Calculated properties

BaZnO₂ (100) (space group #33), film 9.5 angstroms in thickness by DFT-LDA -> valence band maximum below the vacuum level 3.08 eV
BiTeS (space group C2/m), (110) surface, 4.1 Å film by DFT (r2SCAN) -> E_vac − E_CBM 4.10 eV
Ag₂AlTe₃ (space group #9), neutral vacant Te site (site 3 of 3), 36 atoms per supercell by hybrid DFT (HSE06) -> electronic density of states near the Fermi level (within about 0.4 eV) 0.360 states/eV per atom
tetragonal WO3 (space group P4/ncc), In substituting for W, 1 in 8 by DFT-LDA -> calculated HOMO-LUMO energy gap ΔEHL 0.000 eV
cinnabar (HgS) (space group P3221), C substituting for S, 1 in 12 by HSE06+D3(BJ) (remark: doubtful) -> calculated largest spacing between adjacent energy levels near the Fermi level 0.925 eV [measured: undoped HgS (P3121): band gap 2.0 eV (red form)]
NiAs-type TiSe, substitutional I impurity at the Se site, on 1 of 18 sublattice sites by TM (remark: doubtful: the average over energy may be far from the value at the Fermi level itself, and can even change the other way) -> electronic density of states near the Fermi level (within about 0.4 eV) 0.723 states/eV per atom
Y4CN (space group Imma), (110) surface, 7.5 Å film by DFT (PBEsol) -> electronic density of states near the Fermi level (within about 0.2 eV) 0.928 states/eV per atom
Ag₅Sn (space group #12) by hybrid DFT (HSE06) -> electronic density of states near the Fermi level (within about 0.4 eV) 0.229 states/eV per atom
CuB2C8N8 (space group C2/m), sheet, 2 layers by SOGGA -> maximum local spin moment 0.663 Bohr magnetons
SnS (space group Cmc21), sheet, 5 layers by hybrid DFT (HSE06) -> E_vac − E_CBM 3.26 eV [measured: SnS (Pnma): electron affinity 3.65 eV (single crystal, 300 K, XPS and IPES)]
CdZn₂O₃ (110) (space group #139), film 4.5 angstroms in thickness by DFT (r2SCAN) -> E_vac − E_CBM 4.24 eV
Al5NP3As (space group Imm2) by DFT (PBEsol) -> V/N 18.3 Å^3/atom